{"compound": "clean (100)-oriented TiN surface", "system": "surface Ti atom (bonded to 5 N, and to O of the adsorbate; 0.1 Å below the adsorbate-free surface's top heavy atom; one of 2 alike) beside reacted hexafluoroacetylacetone (enol) (split into C5H2F5O2 (on Ti) and F (on Ti)), coverage 0.86 per nm²", "method": "r2SCAN ΔSCF on r2SCAN+rVV10 geometries", "remark": "its lab check passed, but had no case like this; its calibration, in a metal, may not carry over; other products may be lower", "core-level Ti 2p3/2 binding energy (from the Fermi level, calibrated to one measured line) [eV]": 454.91}